DFT results

Formula  Symmetry  System  measured  Theory  Remark  net magnetization [μB per atom]
Ce2RuAlO6  #123  -  -  PBE  -  0.13
CrN  #139  under 2.5 GPa  -  r2SCAN  -  0.00
Sr4Fe4O11  #65  uniaxial strain ∥ [001]: -3%, transverse dimensions constant  -  r2SCAN  -  0.91
tetragonal perovskite PbVO3  -  under biaxial strain of +2.25% in the (001) plane  -  PBEsol  -  0.00
VPt2Se4Te2  #164  under 2 GPa  -  vdW-DF-cx  -  0.16
CaMnO2  #166  -  -  PBE  not the ground state  1.25
La2RuAlO6  #148  uniaxially strained by -1% along [0001]  -  PBEsol  -  0.10
Be12V  I4/mmm  -  -  r2SCAN+rVV10  -  0.05
Co2Fe3  #12  -  -  PBE  -  2.24
Ag2GaVTe4  I-4  +2% uniaxial strain along [001]  -  BLYP  -  0.25
FeGa2Te4  P-42m  -  -  r2SCAN  not the ground state  0.57
bcc Co  -  -  saturation moment per atom 1.41 μB (bcc)  LDA  -  1.61
CaMnSe3  #87  under biaxial strain of +1.5% in the (110) plane  -  PBEsol  not the ground state; doubtful: the cells may differ in a second way, such as a distortion that only some of them made, so their differences needn't come from the stated change  0.06
PbCaRu2O6  I-42m  -  -  r2SCAN  -  0.40
CsKVF5  #12  -  -  r2SCAN  -  0.00
MgCrPBr  #25  -  -  LDA  -  1.00
Fe2CoNi  #119  uniaxially strained by +1.2% along [110]  -  PBEsol  -  1.81
HfMoTi2O8  #65  -  -  TPSS  -  0.17
PtNi2  #139  -  -  PBEsol  -  0.54
NaFeAsO4  #148  -  -  PBE+U  -  0.57
MnSnTa2O8  C2/m  spins alternating (001) planes  -  PBEsol  -  0.00
HfVTiO6  #156  under 5 GPa  -  r2SCAN  -  0.11
CoNiCu2  P3m1  -3% biaxial strain in the (0001) plane  -  PBE  -  0.53
Ag5FeSi2O8  #5  -  -  PBE+U  -  0.31